Simulation summary

r²SCAN+rVV10 predicts that 2H-stacked MoSe2 (P63/mmc) in which sulfur substitutes for 1% of the selenium atoms (impurity density 3.2×10²⁰ cm⁻³) (bulk layered crystal, periodic neutral dopants, undoped r2SCAN+rVV10 lattice, site symmetry 3m) (remark: not checked against measurements) has an avg. NN bond length at the S atom of 2.408 angstrom, a deviation of the sulfur position from the ideal site of 0.17 angstrom and an average nearest-neighbor distance of the replaced atom in the undoped crystal of 2.530 angstrom.